{"formula": "C", "sg": "Fd-3m", "case": "Pd on C's site, charge 0, spin 1, about C3v symmetry, nucleus: C with 4 C at 1.52 to 1.55 Å, 3.87 Å from the atom with the most spin, mean of 3 alike", "xc": "r2SCAN on HSE06 geometries", "remark": "in a test radical the isotropic part was over 25% off the all-electron value", "¹³C isotropic hyperfine parameter a_iso [MHz]": 11.2, "dipolar ¹³C hyperfine coupling constant T (A∥ = a_iso + 2T) [MHz]": 1.26}
{"formula": "4H-SiC", "case": "defect pair of B replacing Si and F at an interstitial site, 4H polytype, charge -1, spin 1/2, on the quasi-cubic site of Si, about C1 symmetry, nucleus: C with 4 Si at 1.88 to 1.91 Å, 3.31 Å from the atom with the most spin", "xc": "DFT-HSE06", "remark": "this charge is never the stable one", "¹³C isotropic hyperfine parameter a_iso [MHz]": 23.6, "dipolar ¹³C hyperfine coupling constant T (A∥ = a_iso + 2T) [MHz]": 2.65, "site spin magnetisation (Voronoi-cell integration) [electrons]": 0.025, "s-orbital spin population in the atom's PAW sphere [electrons]": 0.004, "site-projected net spin of p character (PAW sphere) [electrons]": 0.013}
{"formula": "corundum (Al2O3)", "case": "defect pair of C replacing Al and Hf replacing Al, charge +1, spin 1/2, about C3 symmetry, nucleus: C with 3 O at 1.39 Å, part of the defect and with the most spin", "xc": "DFT-HSE06", "remark": "this charge is never the stable one", "¹³C isotropic hyperfine parameter a_iso [MHz]": 502, "dipolar ¹³C hyperfine coupling constant T (A∥ = a_iso + 2T) [MHz]": 76.8, "site spin magnetisation (Voronoi-cell integration) [electrons]": 0.681, "s-orbital spin population in the atom's PAW sphere [electrons]": 0.077, "site-projected net spin of p character (PAW sphere) [electrons]": 0.383}
{"formula": "ferroelectric orthorhombic HfO2", "case": "defect pair of C replacing O and Si replacing Hf, charge +1, spin 1/2, on the O site with 4 Hf at a mean 2.18 Å, about C1 symmetry, nucleus: C with 1 O at 1.43 Å, 1 Si at 1.85 Å and 2 Hf at 2.35 to 2.82 Å, part of the defect and with the most spin", "xc": "PBEsol on HSE06 geometries", "remark": "the electron may be partly the host's own", "¹³C isotropic hyperfine parameter a_iso [MHz]": 69.0, "dipolar ¹³C hyperfine coupling constant T (A∥ = a_iso + 2T) [MHz]": 62.3, "site spin magnetisation (Voronoi-cell integration) [electrons]": 0.662}
{"formula": "beta-Si3N4", "case": "defect pair of C replacing N and a Si-on-N antisite defect, charge -1, spin 1/2, on the N site with 3 Si at a mean 1.73 Å and the N site with 3 Si at a mean 1.73 Å, about C1 symmetry, nucleus: C with 4 Si at 1.82 to 1.95 Å, part of the defect, 3.37 Å from the atom with the most spin", "xc": "DD-PBE0 on HSE06 geometries", "remark": "this charge is never the stable one", "¹³C isotropic hyperfine parameter a_iso [MHz]": 79.6, "dipolar ¹³C hyperfine coupling constant T (A∥ = a_iso + 2T) [MHz]": 6.21, "site spin magnetisation (Voronoi-cell integration) [electrons]": 0.084}
{"formula": "HfZrO4", "sg": "Pc", "case": "C on O's site next to F on O's site, polar orthorhombic phase, Hf and Zr in alternate (001) planes, charge 0, spin 1/2, on the O site with 1 Hf and 2 Zr at a mean 2.11 Å and the O site with 2 Hf and 2 Zr at a mean 2.19 Å, about C1 symmetry, nucleus: C with 2 Hf at 2.15 to 2.26 Å and 2 Zr at 2.20 to 2.22 Å, part of the defect and with the most spin", "xc": "r2SCAN on HSE06 geometries", "remark": "this charge is never the stable one; in a test radical the isotropic part was over 25% off the all-electron value", "¹³C isotropic hyperfine parameter a_iso [MHz]": 79.6, "dipolar ¹³C hyperfine coupling constant T (A∥ = a_iso + 2T) [MHz]": 59.4}
{"formula": "monoclinic ZrO2", "case": "defect pair of C replacing O and Mg replacing Zr, charge -1, spin 1/2, on the O site with 3 Zr at a mean 2.09 Å, about C1 symmetry, nucleus: C with 1 O at 1.40 Å, 3 Zr at 2.27 to 2.61 Å and 1 Mg at 2.50 Å, part of the defect and with the most spin", "xc": "PBEsol on HSE06 geometries", "remark": "this charge is never the stable one", "¹³C isotropic hyperfine parameter a_iso [MHz]": 35.3, "dipolar ¹³C hyperfine coupling constant T (A∥ = a_iso + 2T) [MHz]": 48.7, "site spin magnetisation (Voronoi-cell integration) [electrons]": 0.548}
{"formula": "aluminum nitride AlN", "case": "defect pair of C replacing N and Ti replacing Al, charge +1, spin 1/2, about C3v symmetry, nucleus: C with 1 Ti at 1.97 Å and 3 Al at 1.98 Å, part of the defect and with the most spin", "xc": "DFT-HSE06", "¹³C isotropic hyperfine parameter a_iso [MHz]": 35.1, "dipolar ¹³C hyperfine coupling constant T (A∥ = a_iso + 2T) [MHz]": 56.8, "site spin magnetisation (Voronoi-cell integration) [electrons]": 0.608, "s-orbital spin population in the atom's PAW sphere [electrons]": 0.016, "site-projected net spin of p character (PAW sphere) [electrons]": 0.321}